## MgPtIn, (100)-cut slab, about 14 Å thick
HSE06 results
calculated VBM–CBM gap: 0.00 eV

## triclinic TaNb3Mo [P-1]
HISS+SOC results
calculated VBM–CBM gap: 0.00 eV

## monoclinic HfV2SnS8 [Pm], 2D form, 1 layer
BEEF-vdW results
calculated VBM–CBM gap: 0.00 eV

## monoclinic In3AlGa2P6 [Cm]
vdW-DF-C09 results
calculated VBM–CBM gap: 1.23 eV

## BeZnSn2As4 [I-4], (100) surface, 14.3 Å film
vdW-DF3-opt2 results
calculated VBM–CBM gap: 0.91 eV

## monoclinic Ca2Pd6Sb [C2/m], (110) facet, 9.7 Å film
LDA results
calculated VBM–CBM gap: 0.00 eV

## Ruddlesden-Popper Ba2SnO4 [I4/mmm], (100) surface, 8.3 Å film
HSE12 results
calculated VBM–CBM gap: 4.01 eV

## orthorhombic Y2AgSe [Cmcm], (110) facet, 11.7 Å film
HSEsol results
calculated VBM–CBM gap: 0.00 eV

## Na [Im-3m], (111) surface, 19.3 Å film
HSE06 results
calculated VBM–CBM gap: 0.00 eV
measured: bulk Na (bcc, Im-3m): band gap 0 eV (a metal, no gap)

## MgMo4Ir5 [P4/mmm]
LDA results
calculated VBM–CBM gap: 0.00 eV

## cubic Co5Se8 [F-43m], (001) facet, 4.8 Å film
HSE06 results
calculated VBM–CBM gap: 0.00 eV

## rhombohedral Sc2Au4ZnGa [R-3m], (11-20) facet, 9.2 Å film
HISS results
calculated VBM–CBM gap: 0.00 eV

## anti-PbCl2-type rubidium telluride
r2SCAN+D3(BJ)-ATM results
calculated VBM–CBM gap: 2.32 eV
measured: Rb2Te (phase not stated): band gap 3.3 eV

## rhombohedral CsAuF6 (cesium hexafluoroaurate) [R-3m], (11-20) facet, 12.1 Å film
HSE12 results
calculated VBM–CBM gap: 5.15 eV

## monoclinic PtPdZn4 [C2/m], (100) facet, 8.1 Å film
HSE06 results
calculated VBM–CBM gap: 0.00 eV

## Pt2Se3Te [C2/m]
MS-PBEl results
calculated VBM–CBM gap: 0.00 eV